Task: estimate the r²SCAN result for tetragonal Sc2Pd2In(212) surface (P42/mnm, tetragonal).
Answer: WF 3.81 eV

Task: estimate the r²SCAN result for tetragonal Mg5Au4Ge(105) surface (P4/mmm, tetragonal).
Answer: WF 4.10 eV

Q: What does r²SCAN give for orthorhombic BaAg2Au3(310) surface (Cmcm, orthorhombic)?
A: The WF is 3.38 eV.

Q: What does r²SCAN give for tetragonal Fe3Pt2(101) surface (I4/mmm, tetragonal)?
A: The WF is 4.29 eV.